PET-OMAD-S+D3(BJ) (machine-learned potential) predicts that Ga4Te5Se (Cm, #8) (remark: doubtful: the cell and its end members may not have kept one structure) has a ΔE_mix vs. C2/m Ga2Se3 and C2/m Ga2Te3 of 15.75 meV/atom.